Q: What does PBEsol give for the polar Pca2₁ phase of HfO₂ with 6.25 cat.% Y and compensating vacancies on 1.56% of O sites (biaxially strained (+2%) (001) film, one Hf₃₀Y₂O₆₃ special quasi-random supercell, monodomain state, direction 1 the long axis and direction 3 the polar axis, with P measured from fluorite) (remark: not checked against measurements)?
A: The C44 is 80 GPa, the C55 is 62 GPa and the C66 is 98 GPa.

Task: estimate the PBEsol on rescaled r2SCAN geometries result for F trapped at a vacancy of Al in cubic CoAl in Pm3̄m (remark: not checked against measurements; run without spin, though r2SCAN would give the crystal moments; run without spin, though it lies lower with spin).
Answer: log₁₀ cv for 50% F trapping at 100 °C (cv in vacancies per host atom) -38.6, log₁₀ cv for 50% F trapping at 400 °C (cv in vacancies per host atom) -22.1 and log₁₀ cv for 50% F trapping at 800 °C (cv in vacancies per host atom) -14.5

Q: What does HSE06 give for interstitial Al in alpha-Al₂O₃ (charge -2, spin 1/2, about C3 symmetry, nucleus: Al with 3 O at 1.80 Å and 1 Al at 2.25 Å, part of the defect, 2.42 Å from the atom with the most spin) (remark: the state is in doubt; the isotropic part lacks core polarization)?
A: The smallest-magnitude principal component of A(²⁷Al) is 375 MHz, the intermediate-magnitude principal value of the ²⁷Al hyperfine tensor is 375 MHz and the aluminum-27 A-tensor principal value with the largest magnitude is 506 MHz.

Q: What does DD-r2SCAN give for an O vacancy in tetragonal HfSiO₄ in I4₁/amd (μ_tot(q = -2) = 0 μB, μ_tot(q = -3) = 1 μB) (remark: the spin is unsure; a lower electronic state was found)?
A: The ΔQ in the one-dimensional configuration coordinate diagram (-2/-3) is 1.86 amu^½ Å and the max. atomic displacement, -2/-3 is 0.12 Å.

Task: estimate the r2SCAN+rVV10 result for the reaction Si-H* + RuCp2 → Si-Ru(C5H5)* + CpH (RuCp2 = bis(cyclopentadienyl)ruthenium) on H-terminated 4H-SiC(0001) (one H per surface Si atom) (surface cell area 0.98 nm²) (remark: not checked against measurements; on the hexagonally stacked one of this polytype's two terraces).
Answer: ΔE, separated reactants → separated products 1.66 eV

Task: estimate the RPBE//r2SCAN+rVV10 result for the reaction O-H* + O-Hf(OMe)3* → (O)2Hf(OMe)2* + MeOH (later ligand exchange; following O-H* + Hf(OMe)4 → O-Hf(OMe)3* + MeOH; the grafted Hf is bonded to one O and two OH of the surface) on amorphous SiO2 with 4.1 OH per nm² (1.45 nm² cell) (remark: r2SCAN+rVV10 missed its lab check on barriers; one patch of a glass that a learned potential made).
Answer: ΔE‡ 0.34 eV, reverse barrier from the adsorbed products 0.21 eV and effective energy barrier including the desorption step (largest climb from any state to any later state) 0.34 eV

Task: estimate the PBE0-D3(BJ)//ωB97X-D3(BJ) result for gaseous IrCl3(OH) (name: trichloro(hydroxo)iridium).
Answer: change in electronic energy from quartet to doublet 0.27 eV

Task: estimate the r2SCAN+rVV10 result for Hf(NEtMe)4 adsorbed on hydroxylated hexagonal La2O3(0001), with 10.0 OH per nm² (associative (non-dissociative) adsorption at 0.83 nm⁻²) (remark: not checked against measurements; one of several forms of this termination; the surface is metastable, as it has a lower form; a bond of the surface opens).
Answer: binding energy to the surface (negative if bound) -1.86 eV

Task: estimate the RPBE on rescaled r2SCAN geometries result for O trapped at a vacancy of Al in tetragonal TiAl in P4/mmm (O coordination: 1 Al + 4 Ti, one Ti shifted from Ti site to Al site, includes vacancy creation, O source: H₂O (H₂ evolved), reference for removed Al: pure element) (remark: not checked against measurements; run without spin, though r2SCAN would give the crystal moments).
Answer: solution energy without ZPE correction 0.66 eV and solution energy E_sol with r²SCAN ZPE 0.45 eV

Q: What does RPBE//r2SCAN+rVV10 give for the reaction PH3(g) → PH2* + H* (dissociative adsorption; PH2 goes to the Si atom and H to the P atom) at the two atoms of one dimer (bare Si and bare P) on clean Si(001)-2×1 (2.36 nm² cell) (remark: not checked against measurements)?
A: The E_rxn (product vs. separated reactants) is -1.00 eV.

Q: What does transition-state theory on optB88-vdW//r2SCAN+rVV10 give for tetrakis(dimethylamido)hafnium adsorbed on a full inhibitor layer of aniline (bound by aniline + OH* → C6H6N* + H2O; 2.7 per nm²) on amorphous MoO3 with 4.1 OH per nm² (a model of molybdenum's native oxide) (1.46 nm² cell) (remark: not checked against measurements; one patch of a glass that a learned potential made; with estimated vibrations)?
A: The Arrhenius E_des for intact molecular desorption at 250 °C is 1.90 eV, the log10(k_des/s⁻¹) for molecular desorption at 150 °C is -2.2, the log10(k_des/s⁻¹) for molecular desorption at 250 °C is 2.1 and the log10(k_des/s⁻¹) for molecular desorption at 350 °C is 5.1.

Task: estimate the PBEsol (partly with r2SCAN force constants) + T-matrix and Boltzmann transport result for a Re-for-Ge substitution in zincblende Ge₀.₅Si₀.₅ (ordered structure, -1 charge state, defect concentration 1×10²⁰ cm⁻³, electron-phonon scattering neglected) (remark: the same calculation in r2SCAN missed its lab check on dopants that give free carriers; the real, disordered material conducts heat much less well).
Answer: ⟨τph-def⁻¹⟩ at 0.5 THz (IFC perturbation only) 0.012 ns⁻¹, ⟨τph-def⁻¹⟩ at 1 THz (IFC perturbation only) 0.19 ns⁻¹, ⟨τph-def⁻¹⟩ at 1.5 THz (IFC perturbation only) 1.1 ns⁻¹, ⟨τph-def⁻¹⟩ at 2 THz (IFC perturbation only) 9.2 ns⁻¹, ⟨τph-def⁻¹⟩ at 3 THz (IFC perturbation only) 46 ns⁻¹ and ⟨τph-def⁻¹⟩ at 4 THz (IFC perturbation only) 30 ns⁻¹

Task: estimate the r2SCAN result for an In atom (neighbours O at 2.10, 2.12, 2.14, 2.16, 2.20 and 2.48 Å; nearest metal Ga at 2.93 Å; 4.51 Å from the defect) at an O vacancy (charge +1; the missing O was bonded to 1 Ga and 3 Zn; nearest metals Zn at 1.4 Å, Ga at 1.6 Å, Ga at 3.2 Å, Zn at 3.2 Å and Ga at 3.6 Å) in amorphous oxide with a metal composition of In:Ga:Zn = 1:3:2 (remark: a learned potential made the glass; this form is never the stable one in HSE06).
Answer: s-channel spin population in the atom's projector augmented-wave sphere 0.001 electrons, p-electron spin moment of the atom within its PAW sphere 0.000 electrons and l = 2 spin population in the atom's PAW augmentation sphere 0.000 electrons

Q: What does HSE06 + transition-state theory with r2SCAN prefactors give for H_i in amorphous InGaZnO₄ generated with a cooling rate of 3 K/ps (168-atom cell, configuration 5) (remark: a learned potential made the glass; the activation energy is too high, to judge by measurements)?
A: The activation energy Ea for diffusion of the defect with charge +1 between 100 and 400 °C is 1.02 eV and the log10 of the frequency factor D0 for diffusion in cm²/s, charge +1, 100–400 °C is -1.7.

Task: estimate the rev-vdW-DF2 result for solid Ga3(CH4N)3H6 (CH4N has SMILES C[NH-]) (molecular crystal, space group Pna21, 4 formula units per primitive cell).
Answer: density 1.819 g/cm^3, shortest unit-cell edge 5.274 Å, intermediate unit cell dimension 8.615 Å and maximum cell length 24.548 Å

Q: What does r2SCAN+rVV10//rev-vdW-DF2 give for atomic Al on the Al-terminated NiAl(100) surface (supercell area of 1.0 nm²) (remark: not checked against measurements)?
A: The mean energy of formation per adsorbate from Al(s) at 16.1 per nm² is -0.12 eV.

Task: estimate the B3LYP-D4/C-PCM result for the first intermediate in the aqueous cleavage of the Ge-O bond of GeF3-OGe(OH)3 (a cluster model of GeO2) by F⁻ (3 further explicit waters, etchant at 1 mol/L, associative path; at this point: adduct).
Answer: Ge–O(leaving group) distance 1.765 Å

Task: estimate the B2GP-PLYP-D3(BJ)//ωB97X-D3(BJ) result for the gas-phase dissociative electron attachment e⁻ + Si(OH)(OMe)3 → Si(OMe)3 + OH⁻ (remark: not checked against measurements).
Answer: thermochemical threshold at 0 K 4.10 eV

Q: What does DD-PBE0 + transition-state theory with r2SCAN prefactors give for interstitial H in amorphous In-Zn-O with an In/Zn atomic ratio of 1/3 (153-atom cell, configuration 7) (remark: a learned potential made the glass; the activation energy is too high, to judge by measurements)?
A: The activation energy Ea for diffusion of the defect with charge +1 between 100 and 400 °C is 1.32 eV and the log10 of the frequency factor D0 for diffusion in cm²/s, charge +1, 100–400 °C is -0.3.

Q: What does rev-vdW-DF2 give for the band of the Si-H stretch of SiH bonded to three Si (the lower in wavenumber of 2 such; one mode per cell) at the reacting site after the step Si-H* + SiMe3(NMe2) → Si-SiMe3* + HNMe2 on Si(111), with one H on each top Si atom (1.2 nm² cell) (remark: the product may have lower forms)?
A: The harmonic frequency is 2054 cm⁻¹.

Task: estimate the rev-vdW-DF2//r2SCAN+rVV10 result for the reaction InCp → In* + C5H5* (InCp = (cyclopentadienyl)indium) on clean Mo(110) surface (surface cell area 1.12 nm²) (remark: r2SCAN+rVV10 missed its lab check on barriers; a higher saddle may lie on the way; the adsorbed molecule has a nearly broken bond).
Answer: ΔE‡ (from the adsorbed state) 0.05 eV

Q: What does transition-state theory on r2SCAN+rVV10 give for the reaction [C2H5O]* + HfCp(NMe2)3 → NMe2* + [C2H5O]Hf(C5H5)(NMe2)2 (HfCp(NMe2)3 = (cyclopentadienyl)tris(dimethylamido)hafnium) at a full inhibitor layer of ethanol (bound by EtOH + OH* → C2H5O* + H2O; 5.9 per nm²) on amorphous HfO₂ surface bearing 6.7 OH groups per nm² (10 Pa gas pressure, 1.19 nm² cell) (remark: not checked against measurements; a higher saddle may lie on the way; from a constrained structure, not a true saddle; one patch of a glass that a learned potential made; the constraint may raise the top; with estimated vibrations)?
A: The log10(ν / s⁻¹) of the reaction out of the adsorbed state at 250 °C is 8.1 and the log10[k(250 °C)/s⁻¹] for the adsorbed precursor state reacting is -22.5.

Task: estimate the HSE06 + Boltzmann transport with a constant mean free path result for hexagonal YNi₄B in P6/mmm (r2SCAN-relaxed structure) (remark: not checked against measurements).
Answer: orbital contribution to the transverse MR ratio (3-axis avg., B·λ = 100 T·nm) 2.2 %, orbital contribution to the transverse MR ratio (3-axis avg., B·λ = 1000 T·nm) 44 %, orbital LMR at B × MFP = 100 T nm (mean of three axes) 1.1 % and orbital LMR at B × MFP = 1000 T nm (mean of three axes) 22 %

Task: estimate the HSE06 on r2SCAN geometries result for an O atom (bonded to 2 In and 2 Zn; 3.44 Å from the defect) at interstitial H (charge -1; as H on metal; nearest metals In at 1.8 Å, Ga at 2.2 Å, Zn at 2.3 Å, In at 3.1 Å and In at 3.3 Å) in amorphous oxide with a metal composition of In:Ga:Zn = 3:1:2 (remark: such values missed their lab check; a learned potential made the glass; usually not the lowest form at this charge; the sign means little, as η is near 1).
Answer: ¹⁷O quadrupolar coupling constant C_Q 2.49 MHz